Q: What does r2SCAN ΔSCF give for the Ti-O pair (Ti_In–O_i) in bixbyite In2O3 (charge +1, on the In site with 6 O at 2.13 to 2.23 Å, atom: O with 1 O at 1.47 Å, 1 Ti at 1.98 Å and 1 In at 2.18 Å, part of the defect) (remark: such values missed their lab check)?
A: The ΔE_B(O 1s) relative to the perfect crystal is 2.59 eV, the initial-state contribution to the O 1s core-level shift relative to the perfect crystal is 2.27 eV and the screening contribution to the O 1s binding-energy shift with respect to the pristine crystal is 0.32 eV.